[DD-PBE0 on HSE06 geometries] monoclinic ZrO2 in P21/c, oxygen-site vacancy adjacent to a nitrogen dopant on an oxygen site (VO–NO), charge 0, spin 1/2, on the O site with 4 Zr at a mean 2.21 Å and the O site with 3 Zr at a mean 2.09 Å, about C1 symmetry, nucleus: Zr with 5 O at 2.06 to 2.29 Å and 1 N at 2.09 Å, 3.48 Å from the atom with the most spin (remark: hardly checked against measurements for such a metal; the orbital term is left out, and may be large; the isotropic part lacks core polarization): axial ⁹¹Zr hyperfine coupling b (A∥ = a + 2b) = -8.93 MHz